Simulation summary

tetragonal Ga1 Ge1 Mn2 Zr1 (space group I4mm, tetragonal) was studied in r²SCAN, where its net magnetic moment μ equals 0.0 μB per atom.
triclinic C2 Nb7 (space group P-1, triclinic) was studied in r²SCAN, where its net magnetic moment μ equals 0.0 μB per atom.